tetragonal lithium strontium gallium arsenide (LiSrGaAs2) (I-4m2) by HSE06 → calculated E_g 0.96 eV
cubic rubidium chromium chloride (RbCrCl3) (Pm-3m) by r2SCAN → calculated E_g 0.00 eV
cubic sodium scandium oxide (Na3ScO3) (Pm-3m) by r2SCAN → calculated E_g 2.69 eV
monoclinic Ba2AsP5 (Cm) by HSE06 with spin-orbit coupling → calculated E_g 0.26 eV
rhombohedral BC2N (R3m) by HSE06 → calculated E_g 5.12 eV [experiment: BC2N (phase not stated): band gap 2.0 eV]
orthorhombic Rb2NbClF6 (Fmm2) by HSE06 → calculated E_g 4.91 eV
monoclinic rubidium arsenide (Rb3As7) (Cc) by HSE06 → calculated E_g 2.28 eV
tetragonal titanium aluminum silicide (Ti2Al5Si) (P4/mmm) by r2SCAN → calculated E_g 0.00 eV
orthorhombic Tl2SrO2F4 (Ccce) by HSE06 → calculated E_g 1.46 eV
ThPb (P-6m2) by r2SCAN → calculated E_g 0.00 eV
TlInP2Se6 (R-3) by HSE06 → calculated E_g 1.36 eV
hexagonal strontium calcium thorium sulfide (SrCa2ThS4) (P6_3/mmc) by r2SCAN+rVV10 → calculated E_g 0.00 eV